Calculated properties

According to rev-vdW-DF2, the band of the Si-P stretch of PH2 bonded to Si (mixed with the motion of the slab's own bonds; one mode per cell) at the reacting site after the step PH3(g) → PH2* + H* (at the two atoms of one dimer (bare Si and bare Ge)) on silicon (001) (clean, 2x1 reconstruction) (2.4 nm² supercell) (remark: the product may have lower forms) has an ω_harm of 447 cm-1.

At the r2SCAN meta-GGA level, the B-H pair (B_Si–Hᵢ) in low quartz (SiO₂) (charge 0, C1 symmetry, local vibrational mode: the 3rd highest of 7) (remark: its lab check passed, but had no case like this) shows a harmonic vibrational wavenumber of 1326 cm-1 and a harmonic wavenumber ν̃ after ¹¹B → ¹⁰B isotope substitution of the defect boron atom of 1360 cm-1.

According to RPBE at r2SCAN's lattice, the C-P pair (C_Si–P_Si) in beta-Si₃N₄ (P6₃/m, hexagonal) (charge +1, Cs symmetry, local vibrational mode: the 2nd highest of 5) has a harmonic vibrational wavenumber of 1216 cm-1.